Formula & Space group & Case & Functional & Remark & WF [eV] & experimental value \\
\hline
NiAs-type cobalt(II) sulfide(10-10) slab & P6_3/mmc, hexagonal & 8.6 Å thick film & r2SCAN+rVV10 & - & 5.3 & CoS (P63/mmc): work function 4.21 eV (powder, UPS) \\
In3Ga4Ge2 & P-62m & (10-10) surface, 18.8 Å film & DFT-PBEsol & - & 4.2 & - \\
Ni4GdAs2(100) slab & P4_2/mnm, tetragonal & 3.6 Å thick film & DFT-HSE06 & doubtful & 4.4 & - \\
Sn3In(11-20) slab & P-6m2, hexagonal & 8.2 Å thick film & DFT-r2SCAN & - & 4.0 & - \\